{"formula": "SrCu4Si2 (010) surface", "sg": "Cmmm", "case": "slab: large", "xc": "learned potential, on a structure that it relaxed and DFT didn't", "E_ads(C) from an ML potential on its own relaxed geometry without DFT relaxation [eV]": 3.55}